single W adatom on Ru(0001) covered by one pseudomorphic Mo layer by transition-state theory on r²SCAN+rVV10 (remark: not checked against measurements; the added element's arrangement is assumed) => k_hop per path along the easiest direction (T = 25 °C) 3.3e+07 s⁻¹, k_hop per path along the easiest direction (T = 100 °C) 3.1e+08 s⁻¹, k_hop per path along the easiest direction (T = 250 °C) 3.9e+09 s⁻¹, k_hop per path along the easiest direction (T = 400 °C) 1.6e+10 s⁻¹
one F atom replacing one O atom in amorphous In-Ga-Zn oxide (In:Ga:Zn atomic ratio 3:1:2), Fermi level at the conduction band edge, reference states ½F2 and ½O2, oxygen site with original nearest neighbors Ga (1.90 Å) and In (2.04, 2.20 Å) by HISS (remark: a learned potential made the glass; not checked against measurements; one site in one model) => ΔE_f (charge +1) -1.15 eV, ΔE_f (charge -1) 0.28 eV
4H-SiC, O_i–As_Si, 4H structure, charge state +1, at the silicon site coordinated by 4 C at 1.88 to 1.89 Å and the carbon site coordinated by 4 Si at 1.88 to 1.90 Å by DFT (r2SCAN) (remark: such values missed their lab check) => C 1s XPS binding energy shift from the pristine host (initial-state approximation, one atom 2.8 Å away from the defect center) 0.46 eV, C 1s XPS binding energy shift from the pristine host (initial-state approximation, one atom 2.9 Å away from the defect center) 1.14 eV, C 1s XPS binding energy shift from the pristine host (initial-state approximation, one atom 3.0 Å away from the defect center) 0.44 eV, Si 2p XPS binding energy shift from the pristine host (initial-state approximation, one atom 3.0 Å away from the defect center) 0.51 eV, Si 2p XPS binding energy shift from the pristine host (initial-state approximation, one atom 3.2 Å away from the defect center) 0.53 eV, C 1s XPS binding energy shift from the pristine host (initial-state approximation, one atom 3.5 Å away from the defect center) -0.04 eV
surface-bound atomic hydrogen on copper (100), most favorable site, 1.7 H atoms nm⁻² by RPBE on rescaled rev-vdW-DF2 geometries (remark: the same calculation in rev-vdW-DF2 missed its lab check on pure metals) => hydrogen adsorption energy E_ads referenced to gas-phase 1/2 H2 (negative values are exothermic) 0.05 eV
the gas-phase dissociative electron attachment e⁻ + SbO(OH) → Sb(OH) + O⁻ by r²SCAN-D4//ωB97X-D3(BJ) (remark: not checked against measurements) => 0 K thermochemical threshold energy 3.36 eV
InGaZnO4 (P2/m), P on O's site, with its cations ordered, on the O site with 3 In + 1 Zn neighbours at a mean 2.12 Å, net spin 0 μB at charge +7 and 1 μB at charge +6, in a metastable form at charge +6 by HISS (remark: it has rearranged away from the named sites; one charge is never the lowest (negative U); an unsure charge correction; from an extrapolated curve; such values missed their lab check) => Franck–Condon relaxation energy in charge state +6 after a vertical transition from charge state +7 1.15 eV, dimensionless Huang–Rhys coupling constant S for the defect relaxing in charge state +6 from its charge +7 geometry 51
Si(100)-(2×1), with one H on each dimer atom, etch step (*Si)2(*SiH)SiF + HF(g) → (*Si)(*SiH)SiF2 + *SiH (HF breaking the Si-Si back bond; biaxially strained by -2%), 1.14 nm² cell by HSE06-D3(BJ)//r²SCAN+rVV10 (remark: its k-points omit Γ, so the gap may be too wide) => theoretical electronic band gap of the thin slab prior to the step, with surface states included 2.07 eV, energy of the highest occupied state of the initial slab, referenced to vacuum -5.50 eV, lowest unoccupied level of the slab relative to the vacuum level before reaction -3.43 eV, theoretical thin-slab energy gap at the reaction saddle point, taking surface states into account 2.03 eV, theoretical energy gap E_g of the thin slab with its surface states after reaction, before product desorption 2.11 eV
Rh cluster of 3 atoms on θ-TaN(0001) with the next N layer fully replaced by NH, putative global minimum, unreacted with the surface by DFT (PBEsol) (remark: the same calculation in r2SCAN+rVV10 missed its lab check; rests on an intact structure that is metastable against reacting with the surface; an idealized termination) => binding energy per atom relative to isolated adatoms (positive = bound) 0.80 eV, single-atom removal energy, referenced to an isolated adatom on the surface 1.78 eV, energy per atom relative to the bulk metal 3.21 eV, cohesive energy per atom of the adsorbed cluster, including its bonding to the surface, vs. free atoms (positive = bound) 3.47 eV
amorphous HfO2 with 6.7 OH per nm², reaction Mo(CO)6 → Mo(CO)5* + CO, 1.19 nm² cell by optB88-vdW//r²SCAN+rVV10 (remark: not checked against measurements; one patch of a glass that a learned potential made) => energy change of reaction from isolated reactants to adsorbed products -0.29 eV, ΔE_r for non-interacting reactants going to non-interacting products 0.06 eV, ΔE_des (gaseous product) 0.35 eV
gallium arsenide (GaAs), H_As center, 1E20 defects/cm3 of charge -2, H shifted off its lattice site (interstitial-like, adjacent vacancy), phonon scattering by carriers not included by HSE06 (partly with r²SCAN force constants) + T-matrix and Boltzmann transport (remark: the same calculation in r2SCAN missed its lab check on dopants that give free carriers; may not be converged in the phonon mesh; from a small supercell, whose images affect the defect strongly; rough, as an atom is too loosely held to be harmonic) => κ_L (300 K, defect mass perturbation only) 37.5 W/m·K
wurtzite BeO, Cu_i center by DD-RSH-CAM (remark: a lower state may be missing; the carriers may be the host's own; this method missed its lab check on levels) => ZPL energy for electron capture by the +2 charge state 7.19 eV, E_rel (e⁻ capture at q = +2) 1.78 eV, mean phonon energy of the q → q − 1 electron-capture transition with q = +2 96 meV, classical barrier height E_b for radiationless electron capture at defect charge +2 4.12 eV, PL peak position for radiative electron capture by the +2 charge state 5.41 eV, FWHM at room temperature of the luminescence from electron capture by a centre of charge +2 0.99 eV
the reaction H2O* → OH* + H* on Co/Si-terminated CoSi(100) by r²SCAN+rVV10//rev-vdW-DF2 (remark: not checked against measurements; the energy of spin polarization is rev-vdW-DF2's; the slab's lower magnetic state isn't used) => surface reaction energy ΔE, each adsorbate in its own cell -0.42 eV
the reaction SiF2N(CH3)2* → SiFN(CH3)2* + F* on Si-terminated hexagonal MoSi2(10-11) by r²SCAN+rVV10//rev-vdW-DF2 (remark: not checked against measurements) => surface reaction energy ΔE, each adsorbate in its own cell 0.10 eV
non-crystalline In–Ga–Zn oxide with [In]:[Ga]:[Zn] = 2:1:1, O atom (bonded to 3 In and 1 Zn; 2.63 Å from the defect) at an O vacancy (charge +2; the missing O was bonded to 3 In; nearest metals In at 2.2 Å, In at 2.5 Å, Ga at 2.7 Å, Zn at 2.7 Å and Zn at 2.8 Å) by DFT (r2SCAN) (remark: such values missed their lab check; a learned potential made the glass; includes a lasting rearrangement of the glass) => ¹⁷O QCC (C_Q) -3.11 MHz, quadrupolar asymmetry 0.89
Zr + Pt system (two neutral atoms in free space), lowest electronic state found, unrestricted calculation by scalar-relativistic Hartree-Fock (remark: unlike r2SCAN's) => 2M_S at R = 0.35 Å 2, 2M_S at R = 0.6 Å 2, 2M_S at R = 0.7 Å 4
bare alpha-Al2O3 (0001), C atom (in CH3Cl2Si; bonded to 3 H and Si) of reacted SiMeCl3 (split into CH3Cl2Si (on Al and O) and Cl (on Al)), adsorbed at an areal density of 0.73/nm² by PBEsol ΔSCF on r²SCAN+rVV10 geometries (remark: its lab check passed, but had no case like this; other products may be lower) => C 1s BE (vs. E_vac of the adsorbate-free surface, one-point calibration to experiment) 289.08 eV
gaseous HfCl4(NMe3), name: tetrachloro(trimethylamine)hafnium by B2GP-PLYP-D3(BJ)//ωB97X-D3(BJ) (remark: not checked against measurements) => IE_v 10.68 eV, AIE (cation is a loosely bound fragment complex) 8.59 eV, electron affinity (vertical) 0.15 eV, adiabatic EA 0.52 eV, vertical detachment energy of the anion 1.29 eV
solution-phase process SiF3(N(SiH3)2) + NH2OH → SiF3(ONH2) + SiH3(NHSiH3) (solvent: water), 1 M undissociated species in pure water, implicit solvent only by ωB97M-V/C-PCM//B3LYP-D4 (remark: checked against only a few measurements) => Gibbs free energy of reaction at 25 °C -21.6 kJ/mol
amorphous Si3N4, surface groups: 4.3 NH2/nm² + 4.3 NH/nm², reaction Mo(PhEt)2 → Mo(PhEt)* + PhEt (Mo(PhEt)2 = bis(ethylbenzene)molybdenum) at a full inhibitor layer of butanal (bound by butanal → C4H8O*; 0.9 per nm²), 1.16 nm² supercell by HSE06-D3(BJ)//r²SCAN+rVV10 (remark: not checked against measurements; its edge-sharing tetrahedra may be unusually reactive; one patch of a glass that a learned potential made; the separated products may be too high; the slab has a lower form) => ΔE_r for non-interacting reactants going to non-interacting products 1.35 eV
B + I system (two neutral atoms in free space), lowest state found, V(r)/(Z_1Z_2e²/4πε_0r) by scalar-relativistic r²SCAN (remark: not checked against measurements) => screening function at an interatomic distance of 1.1 Å 0.0113, screening function at an interatomic distance of 1.2 Å 0.00775, screening function at an interatomic distance of 1.3 Å 0.00499, screening function at an interatomic distance of 1.4 Å 0.00290, screening function at an interatomic distance of 1.5 Å 0.00134, screening function at an interatomic distance of 1.6 Å 0.000193
interstitial H at the interface between SiO2 and Si0.5Ge0.5(001) strained to the Si lattice, 8.4 Å into Si0.5Ge0.5 from interface 1, bonded to 1 Ge + 1 Si at charge +1 and to 1 Si at charge -1 by HISS (remark: one site in one model; the same calculation in HSE06 missed its lab check) => Hubbard U of the defect level, U_eff, with q = 0 as the middle charge state -0.53 eV
the gas-phase reaction Ti(iPr)(OMe)3 → Ti(OMe)3 + iPr by a collision-limit estimate on CCSD(T)//PBE0-D3(BJ) (remark: not checked against measurements) => upper bound on log10(k∞/s⁻¹) at 200 °C -3.0, upper bound on log10(k∞/s⁻¹) at 300 °C 1.2, upper bound on log10(k∞/s⁻¹) at 400 °C 4.2
wurtzite-phase Zn0.67Mg0.33O(0001) layer between two platinum (111) contacts held at the same potential, 8 cation planes thick, ordered alloy with zigzag chains of the rarer cation, fcc Pt strained to fit the film, abrupt single-domain model, at the interface that the polarization points away from by r²SCAN+rVV10 (remark: not checked against measurements) => interfacial Mg–Pt contact density (Mg in the film, Pt in the electrode) 11.0 per nm², d_min(Mg_film–Pt_electrode) 3.14 Å, average length of interfacial contacts between Mg atoms of the film and Pt atoms of the electrode 3.14 Å
I + Hg system (two neutral atoms in free space), lowest state found, impact parameter b = 0, vs. E_cm by scalar-relativistic r²SCAN (remark: not checked against measurements) => apsis of the collision at 1000 eV 0.780 Å, apsis of the collision at 3000 eV 0.573 Å
gas-phase dissociative ionization e⁻ + ZnCl2(NCMe) → ZnCl2⁺ + MeCN + 2 e⁻, NCMe: acetonitrile by r²SCAN-D4//ωB97X-D3(BJ) (remark: not checked against measurements) => 0 K thermochemical threshold energy 11.90 eV
gaseous hexachlorodisilane (Si2Cl6), Cl atom (bonded to Si; one of 6 alike), in the isolated-molecule limit by HSE06 ΔSCF on r²SCAN+rVV10 geometries => Cl 2p3/2 core ionization energy (vacuum-level reference, calibrated using one measured peak) 206.46 eV, Cl 2p3/2 binding energy shift relative to Cl bonded to H in gas-phase HCl -0.93 eV
C (Fd-3m), Li on C's site, charge +1, 2 unpaired electrons, Li relaxed off the site by DFT (PBEsol) (remark: from a small supercell, whose images affect the defect strongly) => Li–C distance for the 3 nearest C atoms among the neighbors of Li and of its initial site 1.72 Å, lithium–carbon separation for the 4th closest C in the combined coordination environment of Li and its unrelaxed site 2.19 Å
rutile SnO2, Y_Sn center, lowest-energy configuration for each charge state by DD-r²SCAN (remark: the supercell may bias an open shell's anisotropy; not checked against measurements) => minimum principal component of the elastic dipole tensor for q = 0 (positive = expansive) 13.1 eV, intermediate principal elastic dipole component, charge 0 (sign convention: positive = expansive) 16.0 eV, elastic dipole tensor, max. principal value (q = 0, > 0 for expansion) 18.9 eV
beta-Ga2O3 (C2/m), Ge on Ga's site next to a vacancy of Ga, charge 0, spin 1, on the Ga site with 4 O at a mean 1.84 Å and the Ga site with 4 O at a mean 1.84 Å, about C2h symmetry, nucleus: O with 4 Ga at 1.88 to 2.10 Å, 2.74 Å from the atom with the most spin, mean of 4 alike by DD-PBE0 on HSE06 geometries => ¹⁷O A_iso -2.24 MHz, b(¹⁷O) in A∥ = a + 2b -2.28 MHz, ¹⁷O C_Q -2.32 MHz, atomic spin population (Voronoi partitioning) 0.023 electrons
bare (001) surface of C54-TiSi2, surface Si atom (bonded to 2 Si and 3 Ti, and to 2 C of the adsorbate; 0.1 Å below the adsorbate-free surface's top heavy atom) beside intact adsorbed CoCp(CO)2, adsorbed at an areal density of 0.64/nm² by r²SCAN on r²SCAN+rVV10 geometries (remark: the thin slab distorts; the surface is metastable, as it has a lower form; at best metastable, as a reacted form is lower; a bond of the surface opens) => ground-state q_Bader(Si) 0.61 e, Q_Bader of Si (final state, incl. core-hole charge) -0.25 e
OSG (SiCOH) with a Si-CH2-Si to Si-O-Si ratio of 1:3 (Si32C16O48H32 cell), one H2O molecule, most stable location in one simulation box, center-to-nearest-atom distance in undisturbed glass: 2.26 Å, shortest contact: H···O 1.95 Å by r²SCAN on r²SCAN+rVV10 geometries (remark: not checked against measurements; the glass is a bond-switching model) => ΔE_sol (free gas → dissolved state, negative if exothermic) -0.43 eV
Ge, Ti_Ge center, total spin moment of 0 μB in the 0 charge state and 1 μB in the -1 charge state by DD-r²SCAN => mass-weighted lattice relaxation ΔQ between the 0 and -1 charge states 1.01 amu^½ Å, maximum ionic displacement between the 0 and -1 charge states 0.02 Å